{"formula": "B4P2BiSb", "sg": "P-4m2", "xc": "MS0", "volume per atom [Å^3/atom]": 15}
{"formula": "Ag1 Ba1 Cu1", "sg": "No. 38", "xc": "SOGGA", "volume per atom [Å^3/atom]": 26}